DFT results

At the r2SCAN+rVV10 level, WCl5 adsorbed on hydroxylated hexagonal La2O3(0001), with 10.0 OH per nm² (coverage 0.83 per nm², intact) (remark: one of several forms of this termination; the surface is metastable, as it has a lower form; a bond of the surface opens) shows a shortest bond from adsorbate Cl to surface La of 3.03 Å, a shortest bond from adsorbate W to surface O of 1.77 Å, an O-H(surf)···Cl hydrogen bond length (shortest, H···Cl) of 2.18 Å and a largest change in W-Cl bond length on adsorption of 0.299 Å.